Q: What does HSE06 hybrid DFT give for Tc on Hf's site in monoclinic HfO2 in P21/c (charge +2, spin 1/2, about C1 symmetry, nucleus: Tc with 7 O at 1.82 to 2.27 Å, part of the defect and with the most spin)?
A: The spin density integrated over the atom's Voronoi cell is 0.816 electrons, the s contribution to the site's PAW-sphere spin magnetisation is 0.004 electrons, the site-projected net spin of p character (PAW sphere) is 0.004 electrons and the d contribution to the site's PAW-sphere spin magnetisation is 0.789 electrons.

Task: estimate the HSE06-D3(BJ)//r²SCAN+rVV10 result for the etch step (*Si)(*SiH)2Si• + CF4(g) → (*Si)(*SiH)2SiF + CF3(g) (the dangling bond taking F from CF4) on H-terminated Si(110) (one H per surface Si atom) (simulation box with 1.25 nm² in-plane area) (remark: its k-points omit Γ, so the gap may be too wide).
Answer: lowest unoccupied orbital energy ε_LUMO of the slab relative to E_vac (post-step, any volatile product removed) -3.18 eV

Q: What does r²SCAN on HSE06 geometries give for Mn on Ga's site in InGaZnO4 in P2/m (Ga and Zn ordered in rows, charge -1, spin 5/2, about Cs symmetry, nucleus: In with 6 O at 2.17 to 2.23 Å, 3.66 Å from the atom with the most spin)?
A: The e²Qq/h of ¹¹⁵In is 176 MHz and the spin density integrated over the atom's Voronoi cell is 0.003 electrons.

Task: estimate the r2SCAN meta-GGA result for an O atom (bonded to 2 In and 2 Ga; 3.88 Å from the defect) at an O vacancy (charge 0; the missing O was bonded to 4 In; nearest metals In at 1.8 Å, In at 1.9 Å, In at 2.4 Å, In at 2.5 Å and Ga at 3.5 Å) in In-Ga-O in the amorphous phase (In:Ga at. ratio 2:1) (remark: such values missed their lab check; a learned potential made the glass).
Answer: ¹⁷O QCC (C_Q) -3.61 MHz and ηQ 0.81